Simulation summary

Compound; System; Theory; Remark; Final-state (FS) bond length of the new H–Mo bond [angstrom]
amorphous MoO3 with 4.1 OH per nm² (a model of molybdenum's native oxide); "reaction C3H9OSi* + H2 → C3H10OSi + H* at a full inhibitor layer of (dimethylamino)trimethylsilane (bound by SiMe3(NMe2) + H* → SiC3H9* + C2H7N; 2.7 per nm²), 1.46 nm² cell"; r²SCAN+rVV10; one patch of a glass that a learned potential made; 1.70